| Crystal | System | Functional | Remark | O K-edge absorption cross section at the 1st of 2 peaks [Mb] | Oxygen K-edge photoabsorption cross section at peak 2 of 2 [Mb] |
|---|---|---|---|---|---|
| amorphous oxide of In and Zn in the atomic ratio 2:1 | O atom (neighbours In at 2.18 Å (which has 6 O), In at 2.18 Å (5 O), In at 2.19 Å (6 O), In at 2.30 Å (6 O)), quenched sample no. 1, free of defects, convolved with a 1 eV broadening function, energies calibrated on the observed peak of ZnO | r²SCAN with a full core hole | not checked against measurements; a learned potential made the glass | 1.49 | 0.63 |